At the HSE06 level, ZrPdAuAl [Imm2] (remark: doubtful: the cell and its end members may not have kept one structure) shows an alloy formation enthalpy from the Fm-3m parent compounds ZrAu2Al and ZrPd2Al of -11.05 meV per atom.